Calculated properties

At the GGA-PBEsol level, Co at the Σ19 (331)[11̄0] symmetric tilt grain boundary in fcc Cu (substitutional (Cu replaced), solute loading 0.9 atoms per nm²) (remark: the solute's site lies off the boundary plane) shows a magnetic moment of the Co solute of 1.20 μB.
At the GGA-PBEsol level, Co at the Σ9 (114)[1-10] symmetric tilt grain boundary in fcc Rh (substituting for Rh, 0.82 solute atoms per nm²) shows a magnetic moment of the Co solute of 1.67 μB.